{"compound": "hexagonal PdCu6Zn", "space_group": "#187", "system": "substitutional Sn impurity at the Zn site, 1 of 6 replaced", "method": "HSE", "substitution energy E_sub [eV]": 0.05}
{"compound": "cubic CuBC4N4", "space_group": "#215", "system": "substitutional Sb impurity at the Cu site, 1 of 4 replaced", "method": "PET-OMat-S (machine-learned potential)", "substitution energy E_sub [eV]": 2.70}